[optB88-vdW] hcp Ag (space group P6_3/mmc) (remark: without LO-TO splitting): highest Γ-point phonon frequency = 181 cm⁻¹
[PET-OMat-S (machine-learned potential)] Ni3Ru (space group R-3m) (remark: without LO-TO splitting): highest Γ-point phonon frequency = 282 cm⁻¹